First-principles data

Formula & Symmetry & Case & Functional & Remark & Result \\
\hline
rhombohedral Sc$_2$In$_2$AlN$_5$ & R$\bar{3}$m & at a pressure of 3 GPa & GGA-PBEsol & - & lowest zone-center optical phonon frequency (negative if imaginary) 97.07 cm-1; lattice thermal conductivity (κ$_{xx}$ + κ$_{yy}$ + κ$_{zz}$)/3 at room temperature 9.674 W m⁻¹ K⁻¹; in-plane (⊥ c) lattice thermal conductivity at room temperature 10.95 W m⁻¹ K⁻¹; c-axis component of the lattice thermal conductivity tensor at room temperature 7.120 W m⁻¹ K⁻¹; mean phonon thermal conductivity κ$_{ph}$ at room temperature, excluding phonon-isotope scattering 9.683 W m⁻¹ K⁻¹ \\
monoclinic Sr$_2$Sc$_2$O$_5$ & C2/m & at a pressure of 10 GPa & r²SCAN & - & largest Sr–ligand distance in the first coordination shell 2.612 Å; volumetric change -11.18 % \\
Ca4ClF7 & Pm & - & GGA-PBEsol & without LO-TO splitting & highest Γ-point phonon frequency 415 cm-1 \\
rhombohedral GaAl$_3$BAs$_5$ & R3m & - & PBE0 & - & calculated direct gap E$_g$,dir 1.626 eV \\